DFT results

When SiH3SiH2 adsorbed on Si-terminated NbSi2(10-12) precovered with 7.8 CH3O per nm² (1.53 nm² cell) is calculated with rev-vdW-DF2 (remark: the surface itself rearranges; an adsorbed state may be short-lived), the shortest Si-Nb distance (adsorbate Si, surface Nb) is 2.70 Å, the shortest Si_ads–Si_surf distance is 2.83 Å, the max. Si-H bond length (adsorbate) is 1.51 Å and the adsorbate Si–Si bond length is 2.38 Å.